## wolframite-type ScTaO4 [P2/c]
evGW0 from r²SCAN results
lowest direct quasiparticle bandgap at the evGW₀ level: 6.66 eV

## P-421c Pd4Se(001) on Pm-3m LaAlO3(110), fit 3
r²SCAN+rVV10 with HSE06 band edges results
remark: this method failed a lab check: a barrier's change between two metals on one substrate
electron barrier height: 1.89 eV
hole barrier height: 2.97 eV

## trigonal CaMg2Sb2(0001)/cubic SrTiO3(100)
r²SCAN+rVV10 results
work of interfacial separation: 1.37 J/m²
shortest nearest-neighbour distance across the interface: 2.04 Å
interface dipole: -0.0740 eV

## P63mc CdS(10-10) on Pbam Pb3O4(110)
r²SCAN+rVV10 with HSE06 band edges results
Ev(CdS) - Ev(Pb3O4): -0.484 eV
Ec(CdS) - Ec(Pb3O4): -0.0345 eV

## cubic TbMg(110)/hexagonal Pd2Si(11-21)
r²SCAN+rVV10 results
work of interfacial separation: 2.94 J/m²
shortest nearest-neighbour distance across the interface: 2.61 Å
work function of TbMg minus that of Pd2Si: -1.36 eV

## cubic Ag(111)/cubic Ni(111)
r²SCAN+rVV10 results
work of interfacial separation: 2.82 J/m²
shortest nearest-neighbour distance across the interface: 2.50 Å
work function of Ag minus that of Ni: -0.422 eV

## Bi(0001) coating on β-gallia-structured Ga2O3(100)
r²SCAN+rVV10 results
remark: this method failed a lab check: a work of adhesion's change between two substrates
work of separation (WoS): 0.360 J/m²
min(W_sep, 2γ_metal): 0.357 J/m²
equilibrium contact angle: 81.4 deg

## Fm-3m Cu(111) on Fm-3m K2Se(111)
r²SCAN+rVV10 results
shortest nearest-neighbour distance across the interface: 2.55 Å
interface dipole: 4.02 eV

## hexagonal ZnO(10-10)/orthorhombic BeSiN2(010) interface
r²SCAN+rVV10 with HSE06 band edges results
Ev(ZnO) - Ev(BeSiN2): -0.231 eV
Ec(ZnO) - Ec(BeSiN2): -4.21 eV

## cubic InAs(110)/HfO2(110) (Pca21)
r²SCAN+rVV10 results
work of interfacial separation: 0.738 J/m²
shortest nearest-neighbour distance across the interface: 2.06 Å
interface dipole: 1.06 eV

## cubic NdS(100)/monoclinic Li3TaO4(010)
r²SCAN+rVV10 results
shortest nearest-neighbour distance across the interface: 2.55 Å
interface dipole: 0.282 eV

## cubic TiN(100)/cubic InAs(100) interface
r²SCAN+rVV10 with HSE06 band edges results
remark: this method failed a lab check: a barrier's change between two metals on one substrate
electron barrier height: -0.418 eV
hole barrier height: 0.709 eV

## Fm-3m CoSi2(111) on P63/mmc Ti3Al(0001)
r²SCAN+rVV10 results
work of interfacial separation: 4.00 J/m²
shortest nearest-neighbour distance across the interface: 2.39 Å
work function of CoSi2 minus that of Ti3Al: 0.875 eV

## Fm-3m NbN(100) on Pmc21 AlGaN2(010) [wurtzite (10-10)]
r²SCAN+rVV10 with HSE06 band edges results
remark: this method failed a lab check: a barrier's change between two metals on one substrate
electron barrier height: 2.01 eV
hole barrier height: 2.38 eV

## hexagonal Nb2AlC(10-10)/cubic SrTe(100) interface
r²SCAN+rVV10 with HSE06 band edges results
remark: this method failed a lab check: a barrier's change between two metals on one substrate
electron barrier height: 0.743 eV
hole barrier height: 1.45 eV

## 1L-ScOBr/1L-SiH
r²SCAN+rVV10 with HSE06 band edges results
Ec(ScOBr) - Ec(SiH): -0.644 eV

## cubic RuAl(100)/orthorhombic PbCl2(001), fit 4
r²SCAN+rVV10 results
shortest nearest-neighbour distance across the interface: 2.37 Å
interface dipole: 0.139 eV

## orthorhombic Pd3B(010)/orthorhombic Sr2Sn(100)
r²SCAN+rVV10 results
remark: this method failed a lab check: work of separation
work of interfacial separation: 2.29 J/m²

## P4/mmm NbRu(111) on Fdd2 Sr3As4(010)
r²SCAN+rVV10 results
shortest nearest-neighbour distance across the interface: 2.48 Å
interface dipole: 1.41 eV

## orthorhombic YGe(001)/orthorhombic InPO4(011) interface
r²SCAN+rVV10 with HSE06 band edges results
remark: this method failed a lab check: a barrier's change between two metals on one substrate
electron barrier height: 0.872 eV
hole barrier height: 3.66 eV

## I41/a CaWO4(001) on I41/amd TiO2(112)
r²SCAN+rVV10 with HSE06 band edges results
Ev(CaWO4) - Ev(TiO2): -0.735 eV
Ec(CaWO4) - Ec(TiO2): 1.25 eV

## orthorhombic GeS(100)/hexagonal MgTe(10-10) interface
r²SCAN+rVV10 with HSE06 band edges results
Ev(GeS) - Ev(MgTe): 0.0811 eV
Ec(GeS) - Ec(MgTe): -1.34 eV

## cubic MgSe(100)/monoclinic Gd3BiO3(100) interface
r²SCAN+rVV10 with HSE06 band edges results
remark: 4f levels left out
Ev(MgSe) - Ev(Gd3BiO3): -2.83 eV
Ec(MgSe) - Ec(Gd3BiO3): -0.916 eV

## orthorhombic CuCdGaS3 [C2221]
DD-r²SCANH with spin-orbit coupling results
computed energy band gap: 2.00 eV

## tetragonal Gd2BiO2(001)/cubic Li2AgSb(110)
r²SCAN+rVV10 results
remark: this method failed a lab check: work of separation
work of interfacial separation: 1.76 J/m²

## rhombohedral NaYS2(10-14)/cubic CaS(100) interface
r²SCAN+rVV10 with HSE06 band edges results
Ev(NaYS2) - Ev(CaS): -0.140 eV
Ec(NaYS2) - Ec(CaS): -0.354 eV

## interface between HfSi and SiGe(110)
DFT-r2SCAN results
specific interface energy γi: 1.41 J/m²

## hexagonal Co(0001)/cubic NdMg2(100)
r²SCAN+rVV10 results
work of interfacial separation: 2.75 J/m²
shortest nearest-neighbour distance across the interface: 2.50 Å
work function of Co minus that of NdMg2: 2.12 eV

## hexagonal Al5C3N(0001)/cubic CaF2(111) interface
r²SCAN+rVV10 with HSE06 band edges results
Ev(Al5C3N) - Ev(CaF2): 5.48 eV
Ec(Al5C3N) - Ec(CaF2): -1.71 eV

## Fm-3m K2Te(111) on I-42d CuInS2(103), fit 2
r²SCAN+rVV10 with HSE06 band edges results
Ev(K2Te) - Ev(CuInS2): 0.381 eV
Ec(K2Te) - Ec(CuInS2): 1.97 eV

## Bi2Te3 on WSe2
r²SCAN+rVV10 with HSE06 band edges results
Ec(Bi2Te3) - Ec(WSe2): -1.46 eV

## F-43m ZnTe(100) on Fm-3m KCl(100), fit 2
r²SCAN+rVV10 results
work of interfacial separation: 0.333 J/m²
shortest nearest-neighbour distance across the interface: 2.49 Å
interface dipole: 1.47 eV